Calculated properties

When PtLaGe (I4<sub>1</sub>md) is calculated with DFT (r2SCAN), the electrons per atom (filled shells, Ge 4s) is 1.4, the band centre from the Fermi level (filled shells, Ge 4s) is -8.77 eV, the electrons per atom (filled shells, Ge 4p) is 2.9 and the band centre from the Fermi level (filled shells, Ge 4p) is -2.73 eV.

When KBe4SbO7 (P63mc) is calculated with DFT (r2SCAN), the electrons per atom (filled shells, O 2p) is 5.1 and the band centre from the valence band top (filled shells, O 2p) is -2.54 eV.

We ran r²SCAN+rVV10 on Pt2BiTe (P-3m1) and found that its electrons per atom (filled shells, Pt 5d) is 9.0, its band centre from the Fermi level (filled shells, Pt 5d) is -3.29 eV, its electrons per atom (filled shells, Bi 6s) is 1.8, its band centre from the Fermi level (filled shells, Bi 6s) is -11.21 eV, its electrons per atom (filled shells, Bi 6p) is 3.0 and its band centre from the Fermi level (filled shells, Bi 6p) is -3.99 eV.

We ran r²SCAN+rVV10 on GaAcSrS<sub>4</sub> (P2<sub>1</sub>/m) and found that its electrons per atom (filled shells, Ga 4s) is 0.9, its band centre from the valence band top (filled shells, Ga 4s) is -8.00 eV, its electrons per atom (filled shells, Ga 4p) is 1.8, its electrons per atom (filled shells, Ac 6d) is 1.7, its electrons per atom (filled shells, Ac 5f) is 0.5 and its band centre from the valence band top (filled shells, Ac 5f) is -3.09 eV.

When La2Ni3CuP4 (P-4m2) is calculated with DFT (r2SCAN), the electrons per atom (filled shells, La 5d) is 2.4, the electrons per atom (filled shells, La 4f) is 0.2, the band centre from the Fermi level (filled shells, La 4f) is -2.22 eV, the electrons per atom (filled shells, Ni 3d) is 8.8, the band centre from the Fermi level (filled shells, Ni 3d) is -2.36 eV and the electrons per atom (filled shells, Cu 3d) is 9.7.

We ran r²SCAN+rVV10 on C<sub>14</sub>H<sub>16</sub>MnN<sub>2</sub>O<sub>6</sub> (P2<sub>1</sub>/c) and found that its electrons per atom (filled shells, N 2p) is 3.3, its band centre from the valence band top (filled shells, N 2p) is -5.32 eV, its electrons per atom (filled shells, H 1s) is 0.6, its band centre from the valence band top (filled shells, H 1s) is -6.92 eV, its electrons per atom (filled shells, Mn 3d) is 5.2 and its band centre from the valence band top (filled shells, Mn 3d) is -1.76 eV.

When Y4BiTeSe2 (P2/m) is calculated with r²SCAN+rVV10, the electrons per atom (filled shells, Y 4d) is 2.2, the electrons per atom (filled shells, Bi 6s) is 1.6, the band centre from the Fermi level (filled shells, Bi 6s) is -11.43 eV, the electrons per atom (filled shells, Bi 6p) is 3.9, the band centre from the Fermi level (filled shells, Bi 6p) is -2.78 eV and the electrons per atom (filled shells, Te 5s) is 1.6.

When GaZr4N3 (P63/mmc) is calculated with DFT (r2SCAN), the electrons per atom (filled shells, Ga 4s) is 1.2, the band centre from the Fermi level (filled shells, Ga 4s) is -6.17 eV, the electrons per atom (filled shells, Ga 4p) is 2.2, the band centre from the Fermi level (filled shells, Ga 4p) is -2.44 eV, the electrons per atom (filled shells, Zr 4d) is 2.6 and the band centre from the Fermi level (filled shells, Zr 4d) is -3.55 eV.